## reaction of the HF₂⁻ anion with Si(GeH₃)F₂–GeH₃ (model compound for SiGe) that cleaves the Si–Ge linkage in water, 1 M etchant, 3 more waters treated explicitly, associative channel
PBE0-D3(BJ)/SMD//B3LYP-D4 results
remark: this method missed its lab check; B3LYP-D4 and ωB97M-V disagree, so the saddle may be misplaced; ωB97M-V's barriers for Ge and SiGe are far above those from measured etch rates
maximum Gibbs energy rise from the reactants or any minimum to a later transition state at 25 °C: 45.9 kJ mol⁻¹
log10(k_Eyring/s⁻¹) per bond at 25 °C with 1 mol/L etchant: 4.7

## aqueous cleavage of the Si-O bond of SiF-O at a corner of the cage Si4O6, whose other corners bear H (a cluster model of SiO2) by water, model with 3 extra explicit waters, reacting associatively in pure water
ωB97M-V/C-PCM//B3LYP-D4 results
remark: this method missed its lab check
maximum Gibbs energy rise from the reactants or any minimum to a later transition state at 25 °C: 35.3 kJ mol⁻¹
log10(k_Eyring/s⁻¹) per bond at 25 °C in pure water: 6.6

## H₃PO₄-promoted aqueous-phase hydrolysis of the Si-N linkage in the Si(CH₃)₃-NHSiH₃ cluster representing SiCN, with 3 extra water molecules treated explicitly, 1 mol L⁻¹ etchant, direct pathway involving no adduct
ωB97M-V/SMD//B3LYP-D4 results
remark: this method missed its lab check; ωB97M-V's Si-N barriers are far below those from measured etch rates
maximum Gibbs energy rise from the reactants or any minimum to a later transition state at 25 °C: 47.9 kJ mol⁻¹
log10(k_Eyring/s⁻¹) per bond at 25 °C with 1 mol/L etchant: 4.4
dilute-limit log k at 25 °C (k = second-order Eyring rate constant per bond in M⁻¹ s⁻¹): 4.4

## Si–N bond-breaking reaction between HF and Si(NH₂)₃-NHSi(NH₂)₃ (silicon nitride in the cluster approximation) under aqueous conditions, 3 extra explicit H2O, [etchant] = 1 M, associative alternative to the lowest pathway found
ωB97M-V/C-PCM//B3LYP-D4 results
remark: this method missed its lab check; ωB97M-V's Si-N barriers are far below those from measured etch rates
maximum Gibbs energy rise from the reactants or any minimum to a later transition state at 25 °C: 63.7 kJ mol⁻¹

## oxidative attack of aqueous H₂O₂ on the Si–Ge bond of the Si(OSiH₃)(GeH₃)₂-GeH₃ cluster used to model SiGe below its native oxide, stepwise oxidative pathway, 1 M etchant, 3 added explicit waters
PBE0-D3(BJ)/SMD//B3LYP-D4 results
remark: this method missed its lab check; ωB97M-V's barriers for Ge and SiGe are far above those from measured etch rates
maximum Gibbs energy rise from the reactants or any minimum to a later transition state at 25 °C: 88.2 kJ mol⁻¹
log10(k_Eyring/s⁻¹) per bond at 25 °C with 1 mol/L etchant: -2.7

## Ge(OH)₃-OSiH₃ + HF₂⁻ reaction (aqueous, Ge-O cleavage, SiGe oxide cluster model), 1 M etchant, 3 more waters treated explicitly, associative channel
r2SCAN-D4/SMD//B3LYP-D4 results
remark: this method missed its lab check
maximum Gibbs energy rise from the reactants or any minimum to a later transition state at 25 °C: 29.2 kJ mol⁻¹
log10(k_Eyring/s⁻¹) per bond at 25 °C with 1 mol/L etchant: 7.7

## GeH(GeH₃)F-GeH₃ + H₂O₂ reaction in water (Ge–Ge bond oxidation, Ge cluster model), stepwise oxidative pathway, 1 M etchant, 3 added explicit waters
r2SCAN-D4/SMD//B3LYP-D4 results
remark: this method missed its lab check; ωB97M-V's barriers for Ge and SiGe are far above those from measured etch rates
maximum Gibbs energy rise from the reactants or any minimum to a later transition state at 25 °C: 86.0 kJ mol⁻¹
log10(k_Eyring/s⁻¹) per bond at 25 °C with 1 mol/L etchant: -2.3

## aqueous Ti(OH)₃-OTi(OH)₃ + Cl⁻ reaction (Ti–O cleavage, TiO₂ cluster model), extra explicit H2O: 3, etchant: 1 mol/L, path: alternative to lowest found, mechanism: metal binds incoming group first
ωB97M-V/C-PCM//B3LYP-D4 results
remark: this method missed its lab check; the metal has fewer neighbors than in many solids, so may react far more easily than its film; the metal may hold too few waters; ωB97M-V's barriers on metals are below measured ones; forms with a further bridge, which can be much lower, were left out
maximum Gibbs energy rise from the reactants or any minimum to a later transition state at 25 °C: 59.2 kJ mol⁻¹

## Ge-H bond cleavage in Ge(SiH₃)₂F-H (a cluster model of SiGe) by F⁻ in aqueous solution, 3 extra explicit H2O, [etchant] = 1 M, associative alternative to the lowest pathway found
r2SCAN-D4/SMD//B3LYP-D4 results
remark: this method missed its lab check; rough, as a constrained structure stands in for a saddle; ωB97M-V's barriers for Ge and SiGe are far above those from measured etch rates
maximum Gibbs energy rise from the reactants or any minimum to a later transition state at 25 °C: 130.8 kJ mol⁻¹

## aqueous-phase reaction of OH⁻ with Si(SiH₃)₃-SiH₃ (Si cluster model) that breaks the Si-Si bond, 3 extra explicit H2O, [etchant] = 1 M, associative alternative to the lowest pathway found
r2SCAN-D4/SMD//B3LYP-D4 results
remark: this method missed its lab check
maximum Gibbs energy rise from the reactants or any minimum to a later transition state at 25 °C: 79.3 kJ mol⁻¹

## Mo–O bond cleavage in MoO₂(OH)-OMoO₂OH (MoO₃ cluster model) by two HF molecules in aqueous solution, +3 explicit H2O, 1 M etchant in already associated form, alternative to the lowest route found, entering ligand binds the metal first
LC-ωPBE-D3(BJ)/SMD//B3LYP-D4 results
remark: this method missed its lab check; the metal has fewer neighbors than in many solids, so may react far more easily than its film; the metal may hold too few waters; ωB97M-V's barriers on metals are below measured ones; forms with a further bridge, which can be much lower, were left out
maximum Gibbs energy rise from the reactants or any minimum to a later transition state at 25 °C: 36.9 kJ mol⁻¹

## the aqueous cleavage of the Si-Ge bond of SiH(OH)2-GeH3 (a cluster model of SiGe) by F⁻, 3 further explicit waters, etchant at 1 mol/L, associative path
ωB97M-V/SMD//B3LYP-D4 results
remark: this method missed its lab check; ωB97M-V's barriers for Ge and SiGe are far above those from measured etch rates
maximum Gibbs energy rise from the reactants or any minimum to a later transition state at 25 °C: 39.2 kJ mol⁻¹
log10(k_Eyring/s⁻¹) per bond at 25 °C with 1 mol/L etchant: 5.9
dilute-limit log k at 25 °C (k = second-order Eyring rate constant per bond in M⁻¹ s⁻¹): 5.9

## reaction in which HF₂⁻ cleaves the Ge–N bond of Ge(OH)₃-NHGe(OH)₃, a model fragment of an oxidised germanium nitride surface, in an aqueous medium, 3 extra explicit H2O, [etchant] = 1 M, associative alternative to the lowest pathway found
ωB97M-V/C-PCM//B3LYP-D4 results
remark: this method missed its lab check
maximum Gibbs energy rise from the reactants or any minimum to a later transition state at 25 °C: 34.2 kJ mol⁻¹

## the aqueous cleavage of the Si-O bond of SiF3-OAs(OH)2 (a cluster model of arsenic-doped oxide) by water, 3 further explicit waters, in pure water, associative path
ωB97M-V/SMD//B3LYP-D4 results
remark: this method missed its lab check
maximum Gibbs energy rise from the reactants or any minimum to a later transition state at 25 °C: 26.0 kJ mol⁻¹
log10(k_Eyring/s⁻¹) per bond at 25 °C in pure water: 8.2

## cleavage of the In–O bond by H₃PO₄ in water for the In(OH)₂(H₂O)-OIn(OH)₂(H₂O) cluster model of In₂O₃, 3 extra explicit H2O, [etchant] = 1 M, incoming ligand coordinates to the metal first
LC-ωPBE-D3(BJ)/SMD//B3LYP-D4 results
remark: this method missed its lab check; the metal has fewer neighbors than in many solids, so may react far more easily than its film; the metal may hold too few waters; ωB97M-V's barriers on metals are below measured ones; forms with a further bridge, which can be much lower, were left out
maximum Gibbs energy rise from the reactants or any minimum to a later transition state at 25 °C: 31.0 kJ mol⁻¹
log10(k_Eyring/s⁻¹) per bond at 25 °C with 1 mol/L etchant: 7.4

## Si-Si bond cleavage in Si(SiH₃)F₂-SiH₃ (a cluster model of silicon) by HCl in aqueous solution, associative mechanism, 3 additional explicit waters, preformed etchant complex at 1 mol/L
ωB97M-V/SMD//B3LYP-D4 results
remark: this method missed its lab check
maximum Gibbs energy rise from the reactants or any minimum to a later transition state at 25 °C: 112.8 kJ mol⁻¹
log10 of the per-bond transition state theory rate in s⁻¹ at 25 °C with 1 M preformed etchant complex: -7.0